initially bare Mo(100), then modified (added Cl: 7.6 per nm²), recoil ejection of Cl from the surface, kick along the outward normal to the Cl atom, which has 2 Cl-Mo bonds to the surface and is outermost, 0.79 nm² cell at 0 K; RPBE on r2SCAN geometries (remark: the same calculation in r2SCAN missed its lab check on differences between elements' cohesive energies); E_removal (neutral Cl to infinite separation, unrelaxed) 3.82 eV
rhenium in P6_3/mmc, no. 194, unsupported nanowire of diameter 0.77 nm with its axis along [10-10], made, 15 atoms/cell; PBEsol on rescaled r2SCAN geometries (remark: this method missed its lab check on elements' work functions); work function 4.31 eV
adsorbate-free β-Si3N4(0001), surface N atom (bonded to 2 Si, and to Ga of the adsorbate; 0.2 Å below the adsorbate-free surface's top heavy atom) beside intact adsorbed GaEt3, 0.67 nm⁻² coverage; r2SCAN on r2SCAN+rVV10 geometries (remark: the surface is metastable, as it has a lower form; partly dissociated, with a bond stretched by over 18%; at best metastable, as a reacted form is lower); Bader charge on N in the ground state -2.10 e; final-state partial charge on N from Bader analysis, including the charge of the core hole -1.61 e
bixbyite yttria, Ca–F defect pair (CaY–FO), charge -1, spin 1/2, on the Y site with 6 O at a mean 2.28 Å, about C1 symmetry, nucleus: Ca with 5 O at 2.27 to 2.38 Å and 1 F at 2.30 Å, part of the defect, 4.24 Å from the atom with the most spin; DD-PBE0 on HSE06 geometries; eQV_zz/h for ⁴³Ca -4.07 MHz; spin-up minus spin-down electron count in the atom's Voronoi cell 0.001 electrons